Calculated properties

Task: estimate the r2SCAN meta-GGA result for indium tellurate (P321, trigonal).
Answer: total magnetic moment per atom 0.00 μB per atom

Task: estimate the r²SCAN+rVV10 result for TlNbOI₄ (C2, monoclinic).
Answer: total magnetic moment per atom 0.00 μB per atom

Task: estimate the optB88-vdW result for Bi₂GeTe₄ (R3̄m, rhombohedral).
Answer: total magnetic moment per atom 0.00 μB per atom

Task: estimate the HSEsol result for CaMg₃Cd₁₂Te₁₆ (I4̄3m, cubic).
Answer: total magnetic moment per atom 0.00 μB per atom

Q: What does r2SCAN meta-GGA give for PuPd7 (Fm-3m)?
A: The total magnetic moment per atom is 0.00 μB per atom.

Task: estimate the r²SCAN+rVV10 result for zinc-blende ZnPo.
Answer: total magnetic moment per atom 0.00 μB per atom

Task: estimate the r²SCAN+rVV10 result for BiSbTe2S (R3m).
Answer: total magnetic moment per atom 0.00 μB per atom

Task: estimate the r²SCAN+rVV10 result for Ti₂NbPd (P4/mmm, tetragonal).
Answer: total magnetic moment per atom 0.00 μB per atom

Task: estimate the r²SCAN+rVV10 result for MnGeBr₄ (C2/m, monoclinic) (remark: the magnetic order is undecided).
Answer: total magnetic moment per atom 0.83 μB per atom

Q: What does r2SCAN meta-GGA give for AgZnInTe₃ (Cm, monoclinic)?
A: The total magnetic moment per atom is 0.00 μB per atom.

Q: What does r2SCAN meta-GGA give for SrMg₅Ge₂ (Immm, orthorhombic)?
A: The total magnetic moment per atom is 0.00 μB per atom.

Q: What does r²SCAN+U give for HfMo2O8 (P-31c)?
A: The total magnetic moment per atom is 0.00 μB per atom.